Computed values

At the rev-vdW-DF2 level, an ordered monolayer of the carboxylic acid C5H10O2 (R-COOH → RCOO* + ½ H2, R = butyl) on bare CoSi2(111), ending in a Si-Co-Si trilayer (4.1 molecules per nm², 2 per cell) (remark: this kind of calculation missed its lab check; such changes were mostly too negative) shows a change in work function on coating of -2.56 eV. According to RPBE//rev-vdW-DF2, the SiH3SiH2–H bond-breaking step Si2H6* → SiH3SiH2* + H* on Si-terminated TaSi2(10-12) with 7.9 CH3 nm⁻² preadsorbed (1.53 nm² of surface per periodic cell) (remark: the surface itself rearranges; the layer rearranges into a higher form than its reference, and a lower one may exist; an adsorbed state may be short-lived; the layer has a lower arrangement that the search missed; the barrier may be too low, as DFT didn't follow the whole path) has a reverse activation barrier from the separately adsorbed products of 1.24 eV. According to TASK on r2SCAN geometries, anatase TiO2 (I41/amd) doped with F on 1.56% of the O sites (9.1×10²⁰ cm⁻³) (non-SOC calculation, ordered array of neutral impurities, host at its undoped r2SCAN lattice constants) (remark: the same calculation in HSE06 missed its lab check) has a computed change in the band gap (undoped host with as many electrons in jellium) of 0.050 eV, an optical effective mass (undoped host with as many electrons in jellium) of 0.910 m_e and a unscreened plasma energy (undoped host with as many electrons in jellium) of 1.18 eV. At the ωB97M-V/SMD//B3LYP-D4 level, the first transition state in the aqueous cleavage of the Ge-Si bond of GeH2(OH)-SiH3 (a cluster model of SiGe) by OH⁻ with N(CH3)4⁺ (3 further explicit waters, etchant at 1 mol/L, its parts already together, associative path; at this point: Ge-O forms and H transfer) shows a Ge-Si Wiberg bond order (bond to the leaving group) of 0.97, an intrinsic atomic orbital charge on the central Ge of 0.64 e, an intrinsic atomic orbital charge on the leaving Si of 0.41 e and a Ge-O Wiberg bond order (forming bond) of 0.13. According to PBEsol, the manganese impurity atom on the (111) facet of cubic Ir in No. 225 (unreconstructed vicinal (332) surface, close-packed B-type steps (triangular microfacet), terrace width 12.5 Å, Mn adatom in an fcc hollow site on the terrace, one per 8.1 Å of step length) has a magnetic moment of Mn of 3.8 μB. At the rev-vdW-DF2 on r2SCAN+rVV10 geometries level, one Si atom on free-standing pristine monolayer 1H-WSe2 (remark: r2SCAN+rVV10 missed the one such barrier measured; bonds of the sheet break open; new bonds form within the sheet; a trap on the path costs more to leave; the atom probably desorbs more easily than it passes; assumes that the spin changes freely; partly strain, at r2SCAN+rVV10's lattice constant) shows a barrier to pass through the sheet from where it lands of 1.47 eV. At the PBEsol level, the band of the bend of SiH bonded to three Mo (the higher in wavenumber of 2 such; one mode per cell) at the reacting site before the step Cl* + SiH3* → SiH3Cl (earlier: SiH3Cl dissociates at its bond to Cl) on bare Mo(110) (1.1 nm² cell) (remark: not checked against measurements) shows an infrared intensity (per cell, field normal to the surface) of 0.0 km/mol. At the r2SCAN ΔSCF on r2SCAN+rVV10 geometries level, a Mn atom (in C5H5Mn; bonded to 5 C, and to Si of the surface) of the adsorbed product of the step Si-H* + MnCp2 → Si-Mn(C5H5)* + CpH on Si(100)-(2×1) with the dangling bond of every dimer atom saturated by one H (adsorbate coverage of 0.85 per nm²) (remark: not checked against measurements; the product may have lower forms; about the mean of a spin-split line; less sure for a transition metal in a compound) shows an initial-state part of the Mn 2p3/2 shift (relative to Mn bonded to 8 C in gaseous Mn(MeCp)(CO)3) of 0.26 eV. According to r2SCAN+rVV10, initially bare MgO(100), after replacing 5.7 O per nm² by S (1.41 nm² cell) (remark: a rebuilt layer, which a real surface needn't reach; from a provisional projection) has a mean ICOHP of the intact back bonds to O before the modification (surface Mg bonded to 1 S of the added atoms) of -1.37 eV and a mean ICOHP of the intact back bonds to O after the modification (surface Mg bonded to 1 S of the added atoms) of -1.37 eV. According to r2SCAN+rVV10, a surface O atom (bonded to 3 Hf, and to Zn of the adsorbate; 1.4 Å below the adsorbate-free surface's top heavy atom) beside intact adsorbed ZnMe2 on hydroxylated (-111) surface of monoclinic HfO2 with 2.3 terminal and 2.3 bridging OH groups per nm² (adsorbate coverage of 0.76 per nm²) has a shortest bond length O-Hf of 2.14 Å, a longest bond length O-Hf of 2.22 Å and a bond length O-Zn (to the adsorbate) of 2.12 Å. According to RPBE ΔSCF on r2SCAN+rVV10 geometries, a C atom (bonded to 3 H and Hf, and to 2 Ru of the surface) of intact adsorbed HfCp2Me2 on pristine Ru(0001) (adsorbate coverage of 0.99 per nm²) (remark: its lab check passed, but had no case like this; partly dissociated, with a bond stretched by over 18%) has a core-level C 1s binding energy (from the Fermi level, calibrated to one measured line) of 284.72 eV. According to B3LYP-D4/C-PCM, IM2 along the aqueous-phase pathway for Si–N bond breaking by the OH⁻ anion in the Si(NH2)3-NH2 cluster model of silicon nitride (6 further explicit waters, etchant at 1 mol/L, associative path; at this point: adduct) has a Si-N distance (bond to the leaving group) of 1.826 Å, a Si-O distance (new bond) of 1.677 Å and an angle between the new bond and the bond to the leaving group of 93 degrees. At the DLPNO-CCSD(T)/CBS//B3LYP-D4 plus ωB97M-V/SMD solvation level, the aqueous reaction NH2OH + H16Si10 (SMILES [SiH2]1[SiH]2[SiH2][SiH]3[SiH2][SiH]1[SiH2][SiH]([SiH2]2)[SiH2]3) → H17NOSi10 (SMILES NO[SiH]1[SiH]2[SiH2][SiH]3[SiH2][SiH]([SiH2]2)[SiH2][SiH]1[SiH2]3) + H2 (undissociated molecules at 1 mol/L in pure water, no explicit solvent) (remark: checked against only a few measurements) shows a Gibbs energy of reaction at 25 °C of -36.7 kJ/mol. At the r2SCAN level, a vacancy on the Si site near the SiO2-on-4H-SiC(1-100) interface (4-fold C-coordinated site in 4H-SiC, 5.5 Å away from interface 1) (remark: one site in one model; the same calculation in HSE06 missed its lab check) shows an effective correlation energy U (charge -2) of 0.44 eV and an effective correlation energy U (charge -3) of 0.44 eV. At the LAK on r2SCAN geometries level, an In atom (bonded to 6 O; 3.96 Å from the defect) at an O vacancy holding one H (charge +1; as H on metal; the missing O was bonded to 2 In and 2 Zn; nearest metals Zn at 1.9 Å, In at 2.3 Å, Zn at 2.6 Å, In at 2.7 Å and Zn at 3.1 Å) in a-InZnO (In:Zn = 1:2) (remark: such values missed their lab check, which had only other elements; a learned potential made the glass) shows a quadrupole coupling C_Q of ¹¹⁵In of -158 MHz. According to PBEsol, a (001)-oriented SrTiO3/SrZrO3 perovskite superlattice (2/2 superlattice, fully relaxed, space group Pmc2₁, pseudocubic axes with a ≤ b) (remark: the same calculation in PBEsol on the r2SCAN+rVV10 structure missed its lab check) has an optical permittivity along a of 5.03, an optical permittivity along b of 5.03 and an optical permittivity along c of 5.19.